Formula  Symmetry  System  Method  Remark  Result  lab value
Y<sub>5</sub>Bi<sub>4</sub>Te(110) surface  I4/m  slab thickness = 13.9 Å  GAM  doubtful: it includes the strain energy of another functional's geometry  surface energy 0.6 J/m²  -
PdAg<sub>2</sub>(001) surface  Pnma  slab thickness = 9.1 Å  DFT-PBEsol  -  density of states within about 0.2 eV of the Fermi level 0.351 states/eV per atom  -
ZnCN2  I-42d  Hg substituting for Zn, 1 in 12  DFT-HSE06  -  lattice constant a 9.039 Å; lattice constant c 5.380 Å; mean distance from the doped site to its 4 nearest neighbours 2.257 Å; change in volume per atom 2.260 %  -
Pb2SnSTeSe  Cmcm  -  LAK  doubtful: it includes the strain energy of another functional's geometry  formation energy -0.5 eV per atom  -
calcium selenate  Cmce  vanadium atom occupying a Se lattice site, sublattice concentration 1/4  DD-r²SCANH  -  theoretical gap between filled and empty levels 4.721 eV; net spin moment of the cell 1 μB; largest spin moment on one atom 0.753 μB  -
R-phase bismuth iron oxide  -  -  DFT-HSE06  -  theoretical widest gap near the Fermi level 3.465 eV; theoretical gap between filled and empty levels 3.465 eV; largest spin moment on one atom 4.066 μB  ordered moment 3.75 μB (R3c, for Fe)
TiAl3N4  I4/mmm  (100) surface, 6.2 Å film  DFT-PBEsol  -  density of states within about 0.2 eV of the Fermi level 0.387 states/eV per atom  -
MgZr<sub>4</sub>N<sub>5</sub>  I4/m  -  MS-B86bl  -  density of states within about 0.4 eV of the Fermi level 0.217 states/eV per atom  -
PdNiCu(110) surface  I4mm  slab thickness = 3.7 Å  DFT-HSE06  doubtful: the cells may be in different spin or electronic states, so their differences needn't come from the stated change  density of states within about 0.2 eV of the Fermi level 0.395 states/eV per atom; spin polarisation near the Fermi level -21.04 %; largest spin moment on one atom 1.141 μB  -
MgCrF<sub>6</sub>  P312  -  DFT-PBEsol  -  lowest optical phonon at the zone centre (negative if imaginary) 139.4 cm⁻¹  -
HfNb<sub>3</sub>WC<sub>5</sub>  R3m  vanadium atom occupying a Hf lattice site, sublattice concentration 1/4  DFT-HSE06  doubtful: the cells may differ in a second way, such as a distortion that only some of them made, so their differences needn't come from the stated change  density of states within about 0.4 eV of the Fermi level 0.285 states/eV per atom  -
Sr<sub>2</sub>GeNAs(010) surface  P2<sub>1</sub>/m  slab thickness = 5.9 Å  DFT-r2SCAN  -  surface energy 0.6 J/m²  -
TaNb<sub>6</sub>MoC<sub>4</sub>  P3m1  Vac<sub>Nb</sub><sup>0</sup> (site 5 of 6), 48-atom cell, chemical potentials of the pure elements  DFT-PBEsol  -  formation energy 5.0 eV  -
CsMgAgS<sub>2</sub>  Cmme  Mg<sub>Ag</sub><sup>0</sup>, simulation box of 30 atoms  DFT-PBEsol  doubtful: the moment doesn't fit the electron count, so bands are partly filled on this k-mesh  net spin moment of the cell 0.666 μB; largest spin moment on one atom 0.061 μB  -
Pb<sub>2</sub>HgO<sub>2</sub>Cl<sub>2</sub>  C2/m  two-dimensional crystal, 1-layer slab  HSE03  -  theoretical band gap 3.9 eV  -
La<sub>2</sub>Y<sub>2</sub>Ge<sub>2</sub>O(100) surface  I4/mmm  slab thickness = 11.3 Å  DFT-HSE06  -  work function 3.0 eV  -
MgSnP  P4/nmm  (100) surface, 8.8 Å film  r²SCAN+SOC  doubtful  density of states within about 0.2 eV of the Fermi level 0.305 states/eV per atom  -
YSc<sub>5</sub>P<sub>6</sub>  C2/m  -  PET-MAD-S 1.6 (machine-learned potential)  -  formation energy -1.7 eV per atom  -
PdNiF<sub>6</sub>(11-20) surface  R-3  slab thickness = 7.4 Å  DFT-PBEsol  -  net magnetic moment 0.2 μB per atom  -
TaPtAl  F-43m  Vac<sub>Al</sub><sup>0</sup>, simulation box of 24 atoms  DFT-PBEsol  doubtful  net spin moment of the cell 0.124 μB; largest spin moment on one atom 0.016 μB  -
ordered Ba<sub>0.5</sub>Ca<sub>0.5</sub>As(11-20) surface  P-6m2  slab thickness = 9.5 Å  DFT-PBEsol  -  surface energy 0.8 J/m²  -
Sr<sub>2</sub>Cu<sub>3</sub>O<sub>5</sub>  Cmmm  Ag<sub>Sr</sub>, sublattice concentration 1/8  optB88-vdW  -  density of states within about 0.4 eV of the Fermi level 0.324 states/eV per atom  -
Ba<sub>4</sub>Sr<sub>3</sub>Ca<sub>2</sub>(010) surface  C2/m  slab thickness = 13.3 Å  DFT-HSE06  -  density of states within about 0.2 eV of the Fermi level 1.259 states/eV per atom  -
Hf3Zr2CN4  I4/mmm  -  DFT-PBEsol  -  elastic constant C33 594.7 GPa; elastic constant C44 141.0 GPa; Poisson's ratio (Hill average) 0.235; longitudinal speed of sound in a polycrystal 6.735 km/s; transverse speed of sound in a polycrystal 3.965 km/s; elastic Debye temperature 575.7 K  -